Computed values

We ran r²SCAN on the Re2FeNi12Ir8B6(111) surface [Fm-3m, cubic] and found that its adsorption energy of whole H2O in r2SCAN is -0.66 eV.
When the Hf3GaB3Bi2(0001) surface [P321, trigonal] is calculated with r²SCAN, the adsorption energy of whole H2O in r2SCAN is -0.14 eV.
When the ScPdB3(010) surface [Cmcm, orthorhombic] is calculated with r²SCAN, the adsorption energy of whole H2O in r2SCAN is -0.45 eV.
When the Sr4Sn2RuO10(100) surface [P21/c, monoclinic] is calculated with r²SCAN, the adsorption energy of whole H2O in r2SCAN is -1.06 eV.
We ran r²SCAN on the Co5Ni3Pt7(100) surface [Cmmm, orthorhombic] and found that its adsorption energy of whole H2O in r2SCAN is -0.60 eV.
When the (001) surface of Ge30Sb7 [P2/m] is calculated with r²SCAN, the adsorption energy of whole H2O in r2SCAN is -0.35 eV.
We ran r²SCAN on the RbW2O6(010) surface [Cmmm, orthorhombic] and found that its adsorption energy of whole H2O in r2SCAN is -0.58 eV.
When the (113) surface of LiPt8Cu15 [Fmmm] is calculated with r²SCAN, the adsorption energy of whole H2O in r2SCAN is -0.62 eV.
When the BiRe2O6(100) surface [C2/c, monoclinic] is calculated with r²SCAN, the adsorption energy of whole H2O in r2SCAN is -0.78 eV.
When the Mn3FeGe2(010) surface [Ibam, orthorhombic] is calculated with r²SCAN, the adsorption energy of whole H2O in r2SCAN is -0.58 eV.
When the BaCa2Ru2O7(001) surface [P42/mnm, tetragonal] is calculated with r²SCAN, the adsorption energy of whole H2O in r2SCAN is -1.15 eV.
We ran r²SCAN on the Co2MnN3(010) surface [Imm2, orthorhombic] and found that its adsorption energy of whole H2O in r2SCAN is -0.95 eV.